| compound | symmetry | theory | RMS Fermi speed [×10⁶ m/s] | ω_log [meV] | ħω̄_2 [meV] | electron-phonon coupling constant λ times mean square phonon energy [meV²] | λ-weighted median phonon energy [meV] | maximum phonon energy [meV] |
|---|---|---|---|---|---|---|---|---|
| Sr2Pd3P3 | Immm | DFT-r2SCAN | 0.53 | 14 | 20 | 150 | 12 | 45 |
| alpha-cerium | - | DFT-r2SCAN | 0.37 | 10 | 12 | 34 | 10 | 18 |
| Mg5In2 | Ibam | DFT-r2SCAN | 0.85 | 12 | 17 | 110 | 12 | 34 |
| C40 NbSi2 | P6422 | DFT-r2SCAN | 0.45 | 29 | 32 | 370 | 28 | 51 |
| ScNi2Si2 | I4/mmm | DFT-r2SCAN | 0.45 | 22 | 29 | 290 | 22 | 58 |